Relaxed structures from a DFT study of the reaction Sc(Me-amd)3* + H* → Sc(Me-amd)2* + HMe-amd* on Al/Sc-terminated Al3Sc(111) precovered with 6.9 H per nm²

They can include metastable forms and reference structures, such as a clean host or a free molecule. Learned potentials proposed many of the starting structures, and made any amorphous part.

A slab (Al84H14Sc28), relaxed in rev-vdW-DF2 with the first 56 atoms held:
126
Lattice="15.3199 0 0 -7.66 13.2674 0 0 0 27.5" pbc="T T F"
Sc 0 0 6
Al 7.66 0 6
Al 2.736 0.948 6
Al 10.396 0.948 6
Sc 5.471 1.895 6
Al 13.131 1.895 6
Al 0.547 2.843 6
Al 8.207 2.843 6
Al 3.283 3.791 6
Sc 10.943 3.791 6
Al -1.641 4.738 6
Al 6.019 4.738 6
Sc 1.094 5.686 6
Al 8.754 5.686 6
Al -3.83 6.634 6
Al 3.83 6.634 6
Al -1.094 7.581 6
Sc 6.566 7.581 6
Al 1.641 8.529 6
Al 9.301 8.529 6
Sc -3.283 9.477 6
Al 4.377 9.477 6
Al -0.547 10.424 6
Al 7.113 10.424 6
Al -5.471 11.372 6
Sc 2.189 11.372 6
Al -2.736 12.32 6
Al 4.924 12.32 6
Al 6.019 0.316 8.364
Al 13.678 0.316 8.364
Al 1.094 1.264 8.364
Sc 8.754 1.264 8.364
Al 3.83 2.211 8.364
Al 11.49 2.211 8.364
Sc -1.094 3.159 8.364
Al 6.566 3.159 8.364
Al 1.641 4.107 8.364
Al 9.301 4.107 8.364
Sc 4.377 5.054 8.364
Al 12.037 5.054 8.364
Al -0.547 6.002 8.364
Al 7.113 6.002 8.364
Al 2.189 6.95 8.364
Sc 9.848 6.95 8.364
Al -2.736 7.897 8.364
Al 4.924 7.897 8.364
Sc 0 8.845 8.364
Al 7.66 8.845 8.364
Al -4.924 9.793 8.364
Al 2.736 9.793 8.364
Al -2.189 10.74 8.364
Sc 5.471 10.74 8.364
Al 0.547 11.688 8.364
Al 8.207 11.688 8.364
Sc -4.377 12.636 8.364
Al 3.283 12.636 8.364
Al 4.382 0.648 10.734
Sc 12.023 0.632 10.731
Al -0.552 1.563 10.733
Sc 2.178 2.539 10.726
Al 9.851 2.539 10.739
Al 4.933 3.459 10.737
Sc 7.669 4.431 10.719
Al 2.738 5.377 10.742
Sc -2.182 6.326 10.718
Sc 3.286 8.211 10.722
Sc 8.755 10.107 10.719
Al -3.832 11.055 10.74
Al 3.827 11.053 10.732
Sc -1.105 11.996 10.729
Al 6.575 12.023 10.728
Al 1.629 12.946 10.733
Al 7.105 1.563 10.771
Al 12.581 3.493 10.77
Al -0.028 4.424 10.767
Al 10.413 5.383 10.767
Al 5.47 6.333 10.776
Al 0.547 7.285 10.794
Al 8.213 7.284 10.777
Al -4.362 8.202 10.773
Al -1.595 9.154 10.796
Al 6.009 9.162 10.771
Al 1.105 10.098 10.757
Al -6.027 12.944 10.77
Sc 15.285 0.012 13.129
Al 2.714 0.916 13.104
Al 10.301 0.951 13.134
Sc 5.44 1.894 13.135
Al 13.144 1.967 13.144
Al 8.189 2.811 13.102
Al 0.469 2.876 13.131
Al 3.312 3.84 13.136
Sc 10.901 3.769 13.134
Al 5.992 4.758 13.1
Sc 1.114 5.642 13.102
Al 8.81 5.74 13.137
Sc 6.579 7.595 13.145
Sc -3.247 9.52 13.107
Al 7.046 10.439 13.119
Sc 2.215 11.405 13.099
Al 4.926 12.265 13.133
Al 3.806 6.611 13.216
Al 9.369 8.545 13.199
Al 4.35 9.511 13.214
Al -0.481 10.396 13.207
Al -5.464 11.345 13.187
Al -2.842 12.332 13.158
Al 0.015 13.237 13.189
Al -1.661 4.766 13.301
Al -3.815 6.658 13.305
Al -1.064 7.579 13.294
Al 1.652 8.519 13.278
H 5.993 0.175 14.142
H 13.504 0.359 14.142
H 1.183 1.371 14.132
H 11.485 2.046 14.128
H 3.669 2.27 14.146
H 6.65 3.265 14.132
H 1.671 3.943 14.132
H 9.126 4.116 14.135
H 7.171 5.867 14.138
H 7.702 9.006 14.146
H -2.111 10.89 14.124
H 8.191 11.565 14.14
H 3.382 12.761 14.126
H 4.829 7.936 14.165
